We ran DD-PBE0 on HSE06 geometries on the (Mg$_\text{Si}$ + B$_\text{C}$) complex in 4H-carborundum (4H polytype, charge 0, spin 1/2, on the hexagonal site of Si and the quasi-cubic site of C, about C1 symmetry, nucleus: C with 3 Si at 1.83 to 1.85 Å and 1 Mg at 2.07 Å, 3.43 Å from the atom with the most spin) (remark: this charge is never the stable one) and found that its isotropic HFCC for ¹³C is 10.6 MHz, its ¹³C anisotropic hyperfine parameter b (A∥ = a + 2b) is 11.1 MHz and its N↑ − N↓ in the atom's Voronoi cell is 0.110 electrons.

We ran DD-PBE0 on HSE06 geometries on the (Si$_\text{C}$ + Mg$_\text{C}$) complex in carbon (C) [Fd-3m, cubic] (charge -1, spin 1/2, about Cs symmetry, nucleus: C with 2 C at 1.44 to 1.45 Å, 1 Mg at 1.80 Å and 1 Si at 1.94 Å, with the most spin) and found that its isotropic HFCC for ¹³C is 104 MHz, its ¹³C anisotropic hyperfine parameter b (A∥ = a + 2b) is 52.3 MHz and its N↑ − N↓ in the atom's Voronoi cell is 0.431 electrons.